Computed values

Q: What does DFT (r2SCAN) give for Ta4WRh (P4/mmm)?
A: The shortest Ta–Rh distance is 2.77 Å and the shortest Ta–W distance is 2.78 Å.

Q: What does DFT (r2SCAN) give for VPt4Zn3 (P4/mmm)?
A: The calculated bandgap energy is 0.00 eV.